Computed values

AlRu4Nb2Ti [R-3m, #166], R-3m order with 50% unlike pairs / DFT-r2SCAN / electronic DOS in a window of about ±0.4 eV centered on the Fermi energy 0.494 states/eV per atom / relative energy taking the R-3m atomic ordering with 100% unlike-species pairs as zero 15.30 meV/atom